DFT results

crystal & system & functional & remark & result \\
\hline
aqueous cleavage of the Si-N bond of SiH2(NH2)-NHSiH3 (a cluster model of hydrogen-rich nitride or polysilazane) by F⁻ & explicit solvation by 3 further H2O, 1 mol dm⁻³ etchant, by an associative mechanism & r²SCAN-D4/SMD//B3LYP-D4 & this method missed its lab check & Gibbs energy of the third intermediate relative to the separated reactants (adduct, 25 °C) 21.2 kJ/mol; Gibbs energy of the fourth transition state relative to the separated reactants (H transfer, 25 °C) 33.9 kJ/mol; Gibbs energy of the fourth intermediate relative to the separated reactants (adduct, 25 °C) 33.9 kJ/mol; Gibbs energy of the fifth transition state relative to the separated reactants (Si-N breaks, 25 °C) 36.0 kJ/mol; Gibbs energy of the product complex relative to the separated reactants (25 °C) -12.3 kJ/mol \\
the aqueous cleavage of the Si-N bond of Si(NH2)F2-NHSiH3 (a cluster model of silicon nitride) by HF with H3O⁺ & 3 further explicit waters, etchant at 1 mol/L, its parts already together, associative path & r²SCAN-D4/SMD//B3LYP-D4 & this method missed its lab check & Gibbs energy of the third intermediate relative to the separated reactants (adduct, 25 °C) -51.9 kJ/mol; Gibbs energy of the fourth transition state relative to the separated reactants (Si-F forms and 2 H transfers, 25 °C) -27.4 kJ/mol; Gibbs energy of the fourth intermediate relative to the separated reactants (adduct, 25 °C) -98.7 kJ/mol; Gibbs energy of the fifth transition state relative to the separated reactants (Si-N breaks, 25 °C) -54.9 kJ/mol; Gibbs energy of the product complex relative to the separated reactants (25 °C) -107.8 kJ/mol \\
Si–O bond cleavage in the borosilicate glass cluster model SiF$_{3}$–OB(OH)$_{3}$⁻ by aqueous OH⁻ & explicit solvation by 3 further H2O, 1 mol dm⁻³ etchant, by an associative mechanism & LC-ωPBE-D3(BJ)/SMD//B3LYP-D4 & this method missed its lab check; continuum solvation is poor at so high a charge & Gibbs energy of the third intermediate relative to the separated reactants (adduct, 25 °C) -19.3 kJ/mol; Gibbs energy of the fourth transition state relative to the separated reactants (Si-O breaks, 25 °C) -3.1 kJ/mol; Gibbs energy of the product complex relative to the separated reactants (25 °C) -43.4 kJ/mol \\
the aqueous cleavage of the Si-N bond of Si(NHSiH3)2F-NHSiH3 (a cluster model of silicon nitride) by acid hydrolysis with H3O⁺ & 3 further explicit waters, etchant at 1 mol/L, associative path & ωB97M-V/SMD//B3LYP-D4 & this method missed its lab check & Gibbs energy of the third intermediate relative to the separated reactants (adduct, 25 °C) 6.8 kJ/mol; Gibbs energy of the fourth transition state relative to the separated reactants (Si-N breaks, 25 °C) 19.3 kJ/mol; Gibbs energy of the product complex relative to the separated reactants (25 °C) -32.8 kJ/mol \\
rupture of the Si–N linkage of SiF$_{3}$-NHSiH$_{3}$, a molecular model of silicon nitride, by HF together with H$_{3}$PO$_{4}$ in aqueous medium & 1 M pre-complexed etchant, +3 explicit H2O, associative route & r²SCAN-D4/SMD//B3LYP-D4 & this method missed its lab check & Gibbs energy of the third intermediate relative to the separated reactants (adduct, 25 °C) -49.7 kJ/mol; Gibbs energy of the product complex relative to the separated reactants (25 °C) -56.1 kJ/mol \\
the aqueous cleavage of the Ge-N bond of Ge(OH)3-NH2 (a cluster model of the oxidised surface of a nitride of Ge) by OH⁻ & 3 further explicit waters, etchant at 1 mol/L, associative path & ωB97M-V/SMD//B3LYP-D4 & this method missed its lab check & Gibbs energy of the third intermediate relative to the separated reactants (adduct, 25 °C) -15.9 kJ/mol; Gibbs energy of the fourth transition state relative to the separated reactants (Ge-N breaks, 25 °C) -12.1 kJ/mol; Gibbs energy of the product complex relative to the separated reactants (25 °C) -26.3 kJ/mol \\
attack by water, facilitated by aqueous H$_{2}$PO$_{4}$⁻, that cleaves the Si–N linkage of a Si(NHSiH$_{3}$)$_{2}$F-NHSiH$_{3}$ cluster representing silicon nitride & explicit solvation by 3 further H2O, 1 mol dm⁻³ etchant, by an associative mechanism & ωB97M-V/SMD//B3LYP-D4 & this method missed its lab check & Gibbs energy of the third intermediate relative to the separated reactants (adduct, 25 °C) 5.9 kJ/mol; Gibbs energy of the fourth intermediate relative to the separated reactants (adduct, 25 °C) 10.2 kJ/mol; Gibbs energy of the fourth transition state relative to the separated reactants (Si-N breaks, 25 °C) 15.6 kJ/mol; Gibbs energy of the product complex relative to the separated reactants (25 °C) 5.8 kJ/mol \\
Si–N bond rupture upon NH$_{3}$ attack on the silicon nitride model compound Si(OH)$_{3}$-NHSiH$_{3}$ in aqueous media & explicit solvation by 3 further H2O, 1 mol dm⁻³ etchant, by an associative mechanism & PBE0-D3(BJ)/SMD//B3LYP-D4 & this method missed its lab check & Gibbs energy of the third intermediate relative to the separated reactants (adduct, 25 °C) 54.4 kJ/mol; Gibbs energy of the fourth transition state relative to the separated reactants (Si-N breaks, 25 °C) 76.4 kJ/mol; Gibbs energy of the product complex relative to the separated reactants (25 °C) 28.6 kJ/mol \\
Si-N cleavage in SiH$_{2}$(NH$_{2}$)-NHSiH$_{3}$ (cluster model of H-rich nitride or polysilazane, etchant: HF$_{2}$⁻, solvent: water) & explicit solvation by 3 further H2O, 1 mol dm⁻³ etchant, by an associative mechanism & PBE0-D3(BJ)/SMD//B3LYP-D4 & this method missed its lab check & Gibbs energy of the third intermediate relative to the separated reactants (adduct, 25 °C) -2.0 kJ/mol; Gibbs energy of the product complex relative to the separated reactants (25 °C) -40.8 kJ/mol \\
HF-assisted Si(NH$_{2}$)$_{2}$F-NHSiH$_{3}$ + H2O reaction (aqueous Si–N cleavage, silicon nitride cluster model) & explicit solvation by 3 further H2O, 1 mol dm⁻³ etchant, by an associative mechanism & LC-ωPBE-D3(BJ)/SMD//B3LYP-D4 & this method missed its lab check & Gibbs energy of the third intermediate relative to the separated reactants (adduct, 25 °C) -48.1 kJ/mol; Gibbs energy of the fourth transition state relative to the separated reactants (Si-O forms, 25 °C) -35.4 kJ/mol; Gibbs energy of the fourth intermediate relative to the separated reactants (adduct, 25 °C) -35.7 kJ/mol; Gibbs energy of the fifth transition state relative to the separated reactants (2 H transfers, 25 °C) -31.5 kJ/mol; Gibbs energy of the fifth intermediate relative to the separated reactants (adduct, 25 °C) -39.5 kJ/mol; Gibbs energy of the sixth transition state relative to the separated reactants (2 H transfers, 25 °C) -30.1 kJ/mol \\
cleavage of the Zr–O bond by aqueous HF$_{2}$⁻ in the Zr(OH)$_{3}$-OZr(OH)$_{3}$ cluster model of ZrO$_{2}$ & with 3 extra explicit water molecules and 1 M etchant, route where the new group first attaches to the metal & LC-ωPBE-D3(BJ)/SMD//B3LYP-D4 & this method missed its lab check; includes the metal's uptake of water; the metal may hold too few waters; forms with a further bridge, which can be much lower, were left out & Gibbs energy of the third intermediate relative to the separated reactants (with the bond whole and a new group other than water on the metal, 25 °C) -114.4 kJ/mol; Gibbs energy of the fourth transition state relative to the separated reactants (2 H transfers, 25 °C) -74.8 kJ/mol; Gibbs energy of the fourth intermediate relative to the separated reactants (with the bond whole and a new group other than water on the metal, 25 °C) -78.2 kJ/mol; Gibbs energy of the fifth transition state relative to the separated reactants (Zr-O breaks, 25 °C) -65.9 kJ/mol; Gibbs energy of the product complex relative to the separated reactants (25 °C) -96.6 kJ/mol \\
rupture of the Si–N linkage of Si(NHSiH$_{3}$)$_{2}$(OH)-NHSiH$_{3}$, a molecular model of silicon nitride, by HF together with H$_{3}$PO$_{4}$ in aqueous medium & 1 M pre-complexed etchant, +3 explicit H2O, associative route & ωB97M-V/SMD//B3LYP-D4 & this method missed its lab check & Gibbs energy of the third intermediate relative to the separated reactants (adduct, 25 °C) -34.3 kJ/mol; Gibbs energy of the fourth intermediate relative to the separated reactants (adduct, 25 °C) -20.8 kJ/mol; Gibbs energy of the fourth transition state relative to the separated reactants (Si-O breaks, 25 °C) 24.2 kJ/mol; Gibbs energy of the fifth intermediate relative to the separated reactants (adduct, 25 °C) -8.8 kJ/mol; Gibbs energy of the sixth intermediate relative to the separated reactants (adduct, 25 °C) -12.1 kJ/mol; Gibbs energy of the fifth transition state relative to the separated reactants (Si-N breaks, 25 °C) 3.7 kJ/mol \\
Ge-O bond breaking by H$_{2}$O$_{2}$(aq), without O-O scission, in GeO$_{2}$ modeled as a Ge(OH)F$_{2}$-OGe(OH)$_{3}$ cluster & explicit solvation by 3 further H2O, 1 mol dm⁻³ etchant, by an associative mechanism & PBE0-D3(BJ)/SMD//B3LYP-D4 & this method missed its lab check & Gibbs energy of the third intermediate relative to the separated reactants (adduct, 25 °C) 18.1 kJ/mol; Gibbs energy of the fourth transition state relative to the separated reactants (H transfer, 25 °C) 23.8 kJ/mol; Gibbs energy of the fourth intermediate relative to the separated reactants (adduct, 25 °C) 20.3 kJ/mol; Gibbs energy of the fifth transition state relative to the separated reactants (Ge-O breaks, 25 °C) 32.0 kJ/mol; Gibbs energy of the product complex relative to the separated reactants (25 °C) 15.3 kJ/mol \\
aqueous Ge-O scission with F⁻ as the etching species (Ge(OH)$_{2}$F-OGe(OH)$_{3}$ cluster for GeO$_{2}$) & explicit solvation by 3 further H2O, 1 mol dm⁻³ etchant, by an associative mechanism & PBE0-D3(BJ)/SMD//B3LYP-D4 & this method missed its lab check & Gibbs energy of the third intermediate relative to the separated reactants (adduct, 25 °C) 10.6 kJ/mol; Gibbs energy of the fourth transition state relative to the separated reactants (Ge-O breaks, 25 °C) 10.3 kJ/mol; Gibbs energy of the product complex relative to the separated reactants (25 °C) -22.3 kJ/mol \\
cleavage of the Ge–Si bond by aqueous HF$_{2}$⁻ in the Ge(OH)$_{2}$F-SiH$_{3}$ cluster model of SiGe & explicit solvation by 3 further H2O, 1 mol dm⁻³ etchant, by an associative mechanism & ωB97M-V/SMD//B3LYP-D4 & this method missed its lab check & Gibbs energy of the third intermediate relative to the separated reactants (with the bond broken and a new group on the center, 25 °C) 136.2 kJ/mol; Gibbs energy of the fourth transition state relative to the separated reactants (2 H transfers, 25 °C) 139.3 kJ/mol; Gibbs energy of the product complex relative to the separated reactants (25 °C) -31.4 kJ/mol \\
Si–N bond-breaking reaction between HF$_{2}$⁻ and a cluster mimicking silicon nitride (Si(NH$_{2}$)$_{2}$F-NHSiH$_{3}$) under aqueous conditions & explicit solvation by 2 further H2O, 1 mol dm⁻³ etchant, by an associative mechanism & DLPNO-CCSD(T)/CBS//B3LYP-D4 plus ωB97M-V/SMD solvation & this method missed its lab check & Gibbs energy of the third intermediate relative to the separated reactants (adduct, 25 °C) -16.2 kJ/mol; Gibbs energy of the fourth intermediate relative to the separated reactants (adduct, 25 °C) 12.6 kJ/mol; Gibbs energy of the fifth transition state relative to the separated reactants (H transfer, 25 °C) 23.8 kJ/mol; Gibbs energy of the fifth intermediate relative to the separated reactants (adduct, 25 °C) 19.8 kJ/mol; Gibbs energy of the sixth transition state relative to the separated reactants (Si-N breaks, 25 °C) 19.1 kJ/mol; Gibbs energy of the product complex relative to the separated reactants (25 °C) -47.6 kJ/mol \\
Si(NH$_{2}$)$_{3}$–NHSi(CH$_{3}$)$_{3}$ + H$_{3}$O⁺(aq) (Si–N acid hydrolysis, SiCN cluster model) & explicit solvation by 3 further H2O, 1 mol dm⁻³ etchant, by an associative mechanism & LC-ωPBE-D3(BJ)/SMD//B3LYP-D4 & this method missed its lab check & Gibbs energy of the third intermediate relative to the separated reactants (adduct, 25 °C) -90.8 kJ/mol; Gibbs energy of the fourth intermediate relative to the separated reactants (adduct, 25 °C) -41.6 kJ/mol; Gibbs energy of the fifth transition state relative to the separated reactants (H transfer, 25 °C) -38.9 kJ/mol; Gibbs energy of the fifth intermediate relative to the separated reactants (adduct, 25 °C) -68.6 kJ/mol; Gibbs energy of the product complex relative to the separated reactants (25 °C) -120.6 kJ/mol \\
the aqueous cleavage of the Hf-O bond of Hf(OH)3-OZr(OH)3 (a cluster model of doped or mixed HfO2) by H2O2 (keeping its O-O bond) & 3 further explicit waters, etchant at 1 mol/L, a path on which the metal first binds the new group & ωB97M-V/SMD//B3LYP-D4 & this method missed its lab check; includes the metal's uptake of water; the metal may hold too few waters; forms with a further bridge, which can be much lower, were left out & Gibbs energy of the third intermediate relative to the separated reactants (with the bond whole and a new group other than water on the metal, 25 °C) -89.3 kJ/mol; Gibbs energy of the fourth transition state relative to the separated reactants (2 H transfers, 25 °C) -39.7 kJ/mol; Gibbs energy of the fourth intermediate relative to the separated reactants (with the bond whole and a new group other than water on the metal, 25 °C) -42.3 kJ/mol; Gibbs energy of the fifth transition state relative to the separated reactants (Hf-O breaks, 25 °C) -32.2 kJ/mol; Gibbs energy of the product complex relative to the separated reactants (25 °C) -58.4 kJ/mol \\
reaction of NH$_{2}$OH, via its O atom, with the SiO$_{2}$ cluster model Si(OH)F$_{2}$-OSiH$_{3}$ that breaks the Si–O bond in aqueous solution & explicit solvation by 3 further H2O, 1 mol dm⁻³ etchant, by an associative mechanism & PBE0-D3(BJ)/SMD//B3LYP-D4 & this method missed its lab check & Gibbs energy of the third intermediate relative to the separated reactants (adduct, 25 °C) 53.9 kJ/mol; Gibbs energy of the fourth transition state relative to the separated reactants (Si-O breaks, 25 °C) 56.3 kJ/mol; Gibbs energy of the product complex relative to the separated reactants (25 °C) 10.8 kJ/mol \\
the aqueous cleavage of the Si-O bond of SiF3-OSi(CH3)3 (a cluster model of a silylated oxide or low-k film) by water & 3 further explicit waters, in pure water, associative path & LC-ωPBE-D3(BJ)/SMD//B3LYP-D4 & this method missed its lab check & Gibbs energy of the third intermediate relative to the separated reactants (adduct, 25 °C) 25.9 kJ/mol; Gibbs energy of the fourth transition state relative to the separated reactants (Si-O breaks, 25 °C) 44.9 kJ/mol; Gibbs energy of the product complex relative to the separated reactants (25 °C) 25.0 kJ/mol \\
aqueous cleavage of the Si-O bond of Si-OH at a corner of the cage Si4O6, whose other corners bear H (a cluster model of SiO2) by HF & explicit solvation by 3 further H2O, 1 mol dm⁻³ etchant, by an associative mechanism & r²SCAN-D4/SMD//B3LYP-D4 & this method missed its lab check & Gibbs energy of the third intermediate relative to the separated reactants (adduct, 25 °C) 13.1 kJ/mol; Gibbs energy of the fourth transition state relative to the separated reactants (Si-O breaks and H transfer, 25 °C) 27.6 kJ/mol \\
cleavage of the Si–O bond by aqueous H$_{2}$F$_{3}$⁻ in the Si(OH)$_{3}$-OSiH$_{3}$ cluster model of SiO$_{2}$ & explicit solvation by 3 further H2O, 1 mol dm⁻³ etchant, by an associative mechanism & r²SCAN-D4/SMD//B3LYP-D4 & this method missed its lab check & Gibbs energy of the third intermediate relative to the separated reactants (adduct, 25 °C) 30.6 kJ/mol; Gibbs energy of the product complex relative to the separated reactants (25 °C) -5.7 kJ/mol \\
Si–N bond rupture upon H$_{3}$PO$_{4}$ attack on the silicon nitride model compound Si(NH$_{2}$)$_{2}$F-NHSiH$_{3}$ in aqueous media & explicit solvation by 2 further H2O, 1 mol dm⁻³ etchant, by an associative mechanism & ωB97M-V/SMD//B3LYP-D4 & this method missed its lab check & Gibbs energy of the third intermediate relative to the separated reactants (adduct, 25 °C) -63.7 kJ/mol; Gibbs energy of the fourth intermediate relative to the separated reactants (adduct, 25 °C) -62.7 kJ/mol; Gibbs energy of the fifth intermediate relative to the separated reactants (adduct, 25 °C) -88.8 kJ/mol; Gibbs energy of the sixth transition state relative to the separated reactants (Si-N breaks, 25 °C) -69.9 kJ/mol; Gibbs energy of the product complex relative to the separated reactants (25 °C) -86.2 kJ/mol \\
the aqueous cleavage of the Si-N bond of Si(NH2)2F-NHSiH3 (a cluster model of silicon nitride) by F⁻ & 3 further explicit waters, etchant at 1 mol/L, associative path & LC-ωPBE-D3(BJ)/SMD//B3LYP-D4 & this method missed its lab check & Gibbs energy of the third intermediate relative to the separated reactants (adduct, 25 °C) 36.9 kJ/mol; Gibbs energy of the fourth transition state relative to the separated reactants (H transfer, 25 °C) 53.0 kJ/mol; Gibbs energy of the fourth intermediate relative to the separated reactants (adduct, 25 °C) 53.7 kJ/mol; Gibbs energy of the fifth transition state relative to the separated reactants (Si-N breaks, 25 °C) 71.2 kJ/mol; Gibbs energy of the product complex relative to the separated reactants (25 °C) -3.1 kJ/mol \\